G0W0@ωB97X-D3(BJ)//ωB97X-D3(BJ) predicts that gaseous Cl2O (name: dichlorine monoxide) (remark: not checked against measurements) has an E_B of occupied level 8 (numbered from the HOMO, degenerate levels grouped) of 24.2 eV, an E_B of occupied level 9 (numbered from the HOMO, degenerate levels grouped) of 27.2 eV and an E_B of occupied level 10 (numbered from the HOMO, degenerate levels grouped) of 34.0 eV. G0W0@ωB97X-D3(BJ)//ωB97X-D3(BJ) predicts that gaseous GaMe2(iBu) (name: isobutyldimethylgallium) (remark: not checked against measurements) has an E_B of occupied level 8 (numbered from the HOMO, degenerate levels grouped) of 13.8 eV, an E_B of occupied level 9 (numbered from the HOMO, degenerate levels grouped) of 14.6 eV, an E_B of occupied level 10 (numbered from the HOMO, degenerate levels grouped) of 15.0 eV, an E_B of occupied level 11 (numbered from the HOMO, degenerate levels grouped) of 15.7 eV, an E_B of occupied level 12 (numbered from the HOMO, degenerate levels grouped) of 18.6 eV and an E_B of occupied level 13 (numbered from the HOMO, degenerate levels grouped) of 21.5 eV. G0W0@ωB97X-D3(BJ)//ωB97X-D3(BJ) predicts that gaseous GeH(vinyl) (name: hydrido(vinyl)germanium) (remark: not checked against measurements) has an E_B of occupied level 8 (numbered from the HOMO, degenerate levels grouped) of 24.4 eV. G0W0@ωB97X-D3(BJ)//ωB97X-D3(BJ) gives gaseous AlMe2(NC4H8) (name: dimethyl(pyrrolidino)aluminium) (remark: not checked against measurements) an E_B of occupied level 8 (numbered from the HOMO, degenerate levels grouped) of 13.6 eV, an E_B of occupied level 9 (numbered from the HOMO, degenerate levels grouped) of 13.8 eV, an E_B of occupied level 10 (numbered from the HOMO, degenerate levels grouped) of 14.0 eV, an E_B of occupied level 11 (numbered from the HOMO, degenerate levels grouped) of 14.8 eV, an E_B of occupied level 12 (numbered from the HOMO, degenerate levels grouped) of 16.0 eV and an E_B of occupied level 13 (numbered from the HOMO, degenerate levels grouped) of 16.6 eV. G0W0@ωB97X-D3(BJ)//ωB97X-D3(BJ) predicts that gaseous ZnCl2(C2H4) (name: dichloro(ethylene)zinc) (remark: not checked against measurements) has an E_B of occupied level 8 (numbered from the HOMO, degenerate levels grouped) of 16.2 eV, an E_B of occupied level 9 (numbered from the HOMO, degenerate levels grouped) of 17.6 eV, an E_B of occupied level 10 (numbered from the HOMO, degenerate levels grouped) of 18.1 eV, an E_B of occupied level 11 (numbered from the HOMO, degenerate levels grouped) of 18.1 eV, an E_B of occupied level 12 (numbered from the HOMO, degenerate levels grouped) of 21.0 eV and an E_B of occupied level 13 (numbered from the HOMO, degenerate levels grouped) of 24.1 eV. G0W0@ωB97X-D3(BJ)//ωB97X-D3(BJ) predicts that gaseous GaMe2(O2CH) (name: (formato)dimethylgallium) (remark: not checked against measurements) has an E_B of occupied level 8 (numbered from the HOMO, degenerate levels grouped) of 17.2 eV, an E_B of occupied level 9 (numbered from the HOMO, degenerate levels grouped) of 20.6 eV, an E_B of occupied level 10 (numbered from the HOMO, degenerate levels grouped) of 22.0 eV, an E_B of occupied level 11 (numbered from the HOMO, degenerate levels grouped) of 22.3 eV, an E_B of occupied level 12 (numbered from the HOMO, degenerate levels grouped) of 26.0 eV and an E_B of occupied level 13 (numbered from the HOMO, degenerate levels grouped) of 30.8 eV. G0W0@ωB97X-D3(BJ)//ωB97X-D3(BJ) predicts that gaseous Ga(allyl)Me2 (name: (allyl)dimethylgallium) (remark: not checked against measurements) has an E_B of occupied level 8 (numbered from the HOMO, degenerate levels grouped) of 14.6 eV, an E_B of occupied level 9 (numbered from the HOMO, degenerate levels grouped) of 16.0 eV, an E_B of occupied level 10 (numbered from the HOMO, degenerate levels grouped) of 18.4 eV, an E_B of occupied level 11 (numbered from the HOMO, degenerate levels grouped) of 21.7 eV, an E_B of occupied level 12 (numbered from the HOMO, degenerate levels grouped) of 24.9 eV and an E_B of occupied level 13 (numbered from the HOMO, degenerate levels grouped) of 25.2 eV. G0W0@ωB97X-D3(BJ)//ωB97X-D3(BJ) gives gaseous Ga(vinyl) (name: vinylgallium) (remark: not checked against measurements) an E_B of occupied level 8 (numbered from the HOMO, degenerate levels grouped) of 25.8 eV and an E_B of occupied level 9 (numbered from the HOMO, degenerate levels grouped) of 26.0 eV.